First-principles data

crystal & space group & functional & surface formation energy [J m⁻²] \\
\hline
kotoite-type Cd3(BO3)2(1 0 1) slab & - & r2SCAN meta-GGA & 0.65 \\
trigonal Hf12Ti5N18(0001) slab & P-3m1 & r2SCAN meta-GGA & 0.29 \\
trigonal PdRhTe2(10-10) slab & P-3m1 & r2SCAN meta-GGA & 0.58 \\
hexagonal NaSc2S3(10-10) slab & P63/mmc & r2SCAN meta-GGA & 0.63 \\